r²SCAN+rVV10 gives the reaction N-H* + Sn(tBu)(NMe2)3 → N-Sn(tBu)(NMe2)2* + HNMe2 (first ligand exchange) on β-Si3N4(0001) surface with 6.0 NH2/nm² and 6.0 NH/nm² (1.50 nm² surface cell) (remark: this method missed its lab check on barriers; includes a rearrangement after desorption) an overall barrier Eb (biggest climb from any state to a downstream state, up to and including desorption) of 1.22 eV.
HSE06-D3(BJ)//r²SCAN+rVV10 predicts that the etch step (*Si)3CH + F(g) → (*Si)3C• + HF(g) (F• taking H) on 4H-SiC(000-1), with one H on each top C atom (0.98 nm² cell) (remark: this method missed its lab check on barriers; no saddle was found; on the hexagonally stacked one of this polytype's two terraces; semilocal DFT tends to lower or remove radicals' barriers; the barrier from the intact adsorbed state is unknown) has a largest cumulative energy rise from any state to a later one on the reaction and desorption pathway of 0.41 eV.
rev-vdW-DF2 predicts that inward diffusion of N at the stepped Rh(211) surface (the most weakly bound atom of an adsorbed layer of 9.9 N atoms/nm² (7 per cell), with the others left on the surface, from its most stable site on the surface to that up to 2.15 Å deep) (remark: not checked against measurements; metastable, as a structure with two adatoms bonded lies lower; a whole plane shifted sideways, so it may depend on the slab's size) has an overall activation barrier Ea (not ZPE-corrected) of 0.83 eV, a ZPE correction to the activation energy of -0.03 eV and a pre-exponential factor at 300 °C of 8.5e+12 s⁻¹.
HSE06-D3(BJ)//r²SCAN+rVV10 predicts that the etch step (*N)(*O)2Si(NH2) + HF(g) + HF(g) → (*N)(*O)SiF(NH2) + *OH + HF(g) (HF breaking the Si-O back bond, with a second HF as the proton's relay) on a-Si2N2O (1.7 NH2 nm⁻², 3.4 OH nm⁻², 3.4 NH nm⁻²) (fourfold-coordinated Si, initially 1.63/1.64 Å from its O neighbors and 1.71/1.72 Å from its N neighbors, 1.63 Å bond dissociates, 1.18 nm² simulation cell) (remark: r2SCAN+rVV10 missed its lab check on barriers; a better way to the gas may need less; a higher saddle may lie on the way; its edge-sharing tetrahedra may be unusually reactive; one patch of a glass that a learned potential made; one site of one small amorphous model; the surface is metastable, as it has a lower form) has a max(E_later − E_earlier) over all pairs of states on the reaction pathway, desorption included of 1.35 eV.
HSE06-D3(BJ)//r²SCAN+rVV10 gives the reaction OH* + HCOOH → O2CH* + H2O (surface group's replacement) on hydroxylated bixbyite In2O3(111), with 3.4 bridging OH per nm² (1.78 nm² cell) (remark: not checked against measurements; no saddle was found; the barrier from the intact adsorbed state is unknown; the product isn't quite the equation's) a max(Ej − Ei) over all states i and later states j of the reaction path, including the desorbed state of 0.65 eV.
HSE06-D3(BJ)//r²SCAN+rVV10 gives the etch step (*O)SiF3 + HF(g) + NH3(g) → *OH + NH3(g) + SiF4(g) (HF breaking the last Si-O back bond, with NH3 as the proton's relay; once the site has reacted with 2 HF) on α-quartz SiO2(10-10) with 7.6 vicinal silanols per nm² (1.31 nm² cell) (remark: r2SCAN+rVV10 missed its lab check on barriers; a better way to the gas may need less; a higher saddle may lie on the way; a proton is already shared or passed in the adsorbed state) a max(E_later − E_earlier) over all pairs of states on the reaction pathway, desorption included of 1.61 eV.
ωB97M-V//r²SCAN+rVV10 predicts that the reaction O-H* + O-AlCl2* → (O)2AlCl* + HCl (later ligand exchange; following O-H* + AlCl3 → O-AlCl2* + HCl; the grafted Al is bonded to one O and one OH of the surface) on hydroxylated hexagonal La2O3(0001) at a coverage of 10.0 OH per nm² (surface cell area 1.20 nm²) (remark: r2SCAN+rVV10 missed its lab check on barriers; the products lie above the transition state; the saddle covers only part of the step) has a max(Ej − Ei) over all states i and later states j of the reaction path, including the desorbed state of 2.19 eV.
r²SCAN+rVV10 gives the reaction Si-H* + Cu(dmap)2 → Si-Cu(dmap)* + Hdmap (ligand exchange on a hydrogen-ended surface; dmap = 1-dimethylamino-2-propoxo) on silicon (100)-(2×1) surface, dimer dangling bonds each saturated by one H (surface cell area 1.18 nm²) (remark: not checked against measurements; a lower path may exist; the saddle may be that of another motion) a max(Ej − Ei) over all states i and later states j of the reaction path, including the desorbed state of 1.11 eV.
rev-vdW-DF2//r²SCAN+rVV10 predicts that the reaction O-H* + (O)2HfCl2* → (O)3HfCl* + HCl (later ligand exchange; following O-H* + HfCl4 → O-HfCl3* + HCl and then O-H* + O-HfCl3* → (O)2HfCl2* + HCl; the grafted Hf is bonded to two O and one OH of the surface) on α-phase Al2O3(0001) surface after hydroxylation, with an areal density of bridging OH of 15.3 nm⁻² (surface cell area 1.37 nm²) (remark: r2SCAN+rVV10 missed its lab check on barriers; a lower path may exist; may be largely strain; the path ends above the lowest product, and the step's own rise may be far lower; the saddle may be that of another motion) has a max(Ej − Ei) over all states i and later states j of the reaction path, including the desorbed state of 2.21 eV.
RPBE//r²SCAN+rVV10 gives the ligand transfer F* + SiCl3(CH3) → Cl* + SiFCl2(CH3), which hands Cl to a top Mg atom (originally bonded to 5 F) on MgF2(110) (surface unit cell of 1.58 nm²) (remark: r2SCAN+rVV10 missed its lab check on barriers; a more strongly bound state lies off this path) a largest cumulative energy rise from any state to a later one on the reaction and desorption pathway of 0.96 eV.
RPBE on rescaled rev-vdW-DF2 geometries predicts that C out-diffusion at the Si/Ti-terminated TiSi(210) surface (axes b < c < a, 1.0 C atoms/nm², from its most stable site up to 2.15 Å deep to that on the surface) (remark: not checked against measurements; a host atom moved far off its site) has an overall activation barrier Ea (not ZPE-corrected) of 0.72 eV.
ωB97M-V//r²SCAN+rVV10 gives the etch step *Hf + *OH + HF(g) + NH3(g) → *Hf-F + H2O(g) + NH3(g) (HF turning OH into H2O, with NH3 as the proton's relay) on hydroxyl-terminated monoclinic-phase HfO2(001) carrying 7.6 bridging OH groups per nm² (surface unit cell of 1.06 nm²) (remark: not checked against measurements; a barrierless path may exist; a better way to the gas may need less; a higher saddle may lie on the way; the saddle covers only a later part of the step) a largest cumulative energy rise from any state to a later one on the reaction and desorption pathway of 2.42 eV.
HSE06-D3(BJ)//r²SCAN+rVV10 gives the ligand transfer F* + SiBr4 → Br* + SiFBr3, which hands Br to a top Al atom (originally bonded to 5 F) on alpha-AlF3 (01-12), 5-fold coordinated site (surface unit cell of 1.92 nm²) (remark: r2SCAN+rVV10 missed its lab check on barriers; a more strongly bound state lies off this path; the ligand ends on another atom) a largest cumulative energy rise from any state to a later one on the reaction and desorption pathway of 0.50 eV.
rev-vdW-DF2//r²SCAN+rVV10 predicts that the etch step *Ga + *AsH2 + HCl(g) → *Ga-Cl + AsH3(g) (HCl turning AsH2 into AsH3; once the site has reacted with 2 HCl) on clean GaAs(110) surface (1.35 nm² supercell) (remark: not checked against measurements; a better way to the gas may need less; a lower path may exist) has a max(E_later − E_earlier) over all pairs of states on the reaction pathway, desorption included of 0.93 eV.
r²SCAN+rVV10 on rescaled rev-vdW-DF2 geometries predicts that diffusion of subsurface H toward the Mo(111) surface (1.9 H/nm², most stable site at 2.15–4.3 Å depth → most stable site at depth ≤ 2.15 Å) (remark: the same calculation in rev-vdW-DF2 missed its lab check) has an overall activation barrier Ea (not ZPE-corrected) of 0.27 eV.
RPBE//r²SCAN+rVV10 predicts that the reaction O-H* + SiH3(NiPr2) → O-SiH3* + HNiPr2 (first ligand exchange) on hydroxylated wz-ZnO(0001) with 5.6 bridging OH per nm² (surface cell area 1.08 nm²) (remark: r2SCAN+rVV10 missed its lab check on barriers; a barrierless path may exist; a higher saddle may lie on the way; other bonds change too; the path ends above the lowest product, and the step's own rise may be far lower; the polar slab has an unscreened field) has a max(Ej − Ei) over all states i and later states j of the reaction path, including the desorbed state of 0.48 eV.